Calculated properties

When a C atom (in C2H4O; bonded to 3 H and C, and to W of the surface) of reacted acetic acid (split into C2H4O (on W) and O (on W)) on bare W(110) surface (adsorbed at a surface density of 0.88 × 10¹⁴ per cm²) is calculated with PBEsol ΔSCF on r²SCAN+rVV10 geometries (remark: not checked against measurements; other products may be lower), the chemical shift of the carbon 1s binding energy relative to C with 3 H and one C as neighbours in AcOH vapour after adding the work function of the surface without adsorbate is -1.77 eV.
When the etch step (*O)SiF3 + H2O(g) → *OH + SiF3(OH)(g) (H2O breaking the last Si-O back bond; once the site has reacted with 2 HF) on α-cristobalite SiO2(101) with 4.9 F per nm² (1.63 nm² cell) is calculated with rev-vdW-DF2//r²SCAN+rVV10 (remark: r2SCAN+rVV10 missed its lab check on barriers), the reaction barrier measured from the adsorbed initial state is 1.27 eV, the energy of the transition state with respect to the infinitely separated reactants is 0.75 eV and the E(TS) − E(adsorbed products) is 1.13 eV.
When Si on N's site in wurtzite GaN in P63mc (charge -1, no free-carrier scattering, 1e20 defects/cm³, averaged over directions) is calculated with r²SCAN + T-matrix and Boltzmann transport (remark: this method missed its lab check on dopants that give free carriers; the defect's scattering is probably a little low; the change in the bonds probably reaches beyond the atoms calculated), the lattice thermal conductivity κ_L at room temperature for a boundary mean free path of 20 nm is 16.0 W m⁻¹ K⁻¹, the lattice thermal conductivity κ_L at room temperature for a boundary mean free path of 100 nm is 35.7 W m⁻¹ K⁻¹ and the lattice thermal conductivity κ_L at room temperature for a boundary mean free path of 1000 nm is 72.0 W m⁻¹ K⁻¹.
When an isolated pair of neutral Na and Cs atoms (lowest electronic state found, classical scattering by the repulsive part of the potential, by centre-of-mass energy) is calculated with scalar-relativistic PBE0 (remark: not checked against measurements), the transport cross-section σ_tr at E = 100 eV is 3.97 Å², the transport cross-section σ_tr at E = 300 eV is 2.27 Å² and the transport cross-section σ_tr at E = 1000 eV is 1.13 Å².
When the reaction HBr(g) → HBr(surface, split or whole) on initially bare a-InGaZnO4 with 0.9 HBr adsorbed per nm² (1.16 nm² surface cell) is calculated with r²SCAN+rVV10 (remark: not checked against measurements; one patch of a glass that a learned potential made), the avg. reaction energy, zero to current coverage is -2.83 eV.
We ran optB88-vdW//rev-vdW-DF2 on the reaction Ti(N(CH3)2)3(Cp)* → Ti(CH3NCH2)(N(CH3)2)2(Cp)* + H* on Si-terminated C54-TiSi2(111) (remark: this method puts whole depositions too far uphill) and found that its ΔE_r (each adsorbed species calculated separately) is 0.17 eV.
We ran HSE06 on r²SCAN+rVV10 geometries on a freestanding (001)-oriented ZrO2 thin film 6 cation layers thick, cut from the ferroelectric orthorhombic Pca2_1 phase (unpassivated film, in-plane lattice biaxially strained by -1.5%, c is the polar axis, surface names follow its pre-relaxation polarization) (remark: not checked against measurements; the film left that phase as it relaxed, and what it became depends on the search) and found that its surface excess energy per unit area, averaged over both sides and referenced to the equally strained crystal is 1.406 J m⁻², its E_rel (ref. bulk m-phase, P21/c, at zero strain) is 459.9 meV per cation and its E_vac at the face with positive polarisation charge referenced to E_vac at the face with negative polarisation charge is 0.00 eV.
When CH3C(CH2)NC adsorbed on the Ni (111) facet is calculated with optB88-vdW//rev-vdW-DF2 (remark: the same calculation in rev-vdW-DF2 missed its lab check), the formation energy taking CH4(g), NH3(g) and H2(g) as reference states is 4.28 eV.